Simulation summary

DFT-HSE06 run on ordered Hf₀.₅Zr₀.₅O₂ (#7), complex of substitutional strontium on the hafnium site and substitutional yttrium on the hafnium site, polar orthorhombic phase, Hf and Zr in alternate (001) planes, charge 0, spin 1/2, about C1 symmetry, nucleus: Zr with 7 O at 2.08 to 2.30 Å, 2.11 Å from the atom with the most spin (remark: a lower, rearranged state exists; the isotropic part lacks core polarization) finished: ⁹¹Zr anisotropic hyperfine coupling constant b (A∥ = a + 2b) = 0.42 MHz
optB86b-vdW on r²SCAN geometries run on hexagonal Pd₂Si (palladium silicide) (#189), tantalum hopping between interstitial positions (remark: not checked against measurements) finished: activation energy for migration in the [001] direction = 2.42 eV, upper limit on the migration energy for diffusion in all three dimensions = 3.39 eV, dissolution energy of Ta at the rate-limiting saddle point (reference: bulk tantalum) = 3.83 eV
DFT-PBEsol run on (101) surface of α-cristobalite SiO₂ with 4.9 Q³ silanols/nm², band of the O-H stretch of weakly hydrogen-bonded OH bonded to Si (one mode per cell) at the reacting site before the step O-MoCl4* + N2H4 → O-MoCl3(NHNH2)* + HCl (earlier: MoCl5 binds at O-H and loses Cl as HCl), 1.6 nm² surface cell (remark: such values missed their lab check in r2SCAN+rVV10) finished: harmonic frequency = 3479 1/cm
DFT-PBEsol run on clean Ir(111), band of the symmetric Ir-N stretch of NH2 bonded to two Ir (2 modes per cell) at the reacting site after the step N2H4 → NH2* + NH2* (N2H4 dissociates at its N-N bond), 1.0 nm² surface cell (remark: such values missed their lab check in r2SCAN+rVV10; the product may have lower forms) finished: intensity-weighted mean harmonic frequency = 551 1/cm
LAK on r²SCAN geometries run on amorphous Ga-Zn-O with Ga:Zn = 2:1, O atom (bonded to 3 Ga and 1 Zn; to 2 Ga and 1 Zn without the defect; 3.02 Å from the defect) at an O vacancy with one H 2.6 Å away (charge -1; as H on metal; the missing O was bonded to 3 Ga; the metals nearest to the vacant site are Ga at 1.4 Å, Ga at 1.6 Å, Ga at 2.2 Å, Ga at 3.4 Å and Zn at 3.4 Å) (remark: such values missed their lab check; a learned potential made the glass; metals trap two of the electrons; the sign means little, as η is near 1) finished: oxygen-17 quadrupolar coupling C_Q = -2.97 MHz
TASK run on As vacancy decorated with 2 H near the interface of Al₂O₃ on an Ga-terminated GaAs(001) substrate, 1.7 Å deep in GaAs, from interface 1 at its cation-terminated top (001) face bordering Al₂O₃ (remark: one site in one model; one charge is only metastable; the passivant doesn't stay bonded at the defect; the defect moves or rebonds away from this site; includes a wider rearrangement of the stack; its depth differs with its charge; the same calculation in HSE06 missed its lab check) finished: (+3/+1) charge transition level above the VBM of GaAs = -0.79 eV, (+2/+1) charge transition level above the VBM of GaAs = -2.19 eV
rev-vdW-DF2 on r²SCAN+rVV10 geometries run on a-Na₂Si₂O₅, reaction Na-O + NH3 → Na-NH2 + H-O of one molecule with one Na-O bond, one 2.2 Å Na–O bond picked for a low transition state and a low product, attacked Na bonded to 3 O, leaving O bonded to 1 Si and 2 Na at 87° and 145° to the bond (remark: barely checked against measurements; a learned potential made the glass; other bonds change too; probably about 0.2 eV too low, to judge by coupled cluster on molecules; the search is unsure in glasses with a metal; includes a lasting rearrangement of the glass) finished: TS energy (relative to the isolated molecule and bare glass) = 0.57 eV
r²SCAN-D4/SMD//B3LYP-D4 run on Si–P rupture in SiF₃–PH₂ by HF₂⁻ in aqueous medium (cluster model, Si:P), extra explicit waters: 3, etchant: 1 M, mechanism: associative (remark: this method missed its lab check; rough, as its top isn't a saddle) finished: activation free energy at 25 °C (largest rise from the reactants or any earlier minimum) = 31.0 kJ mol⁻¹, common logarithm of the transition-state theory (TST) rate per bond per second in 1 molar etchant at 25 °C = 7.4